Computed values

## Pd9Ag2Sn (P4/mmm, tetragonal), Sn_Ag^{0}, 24-atom cell, from the pure elements
DFT-r2SCAN results
E_f: -1.8 eV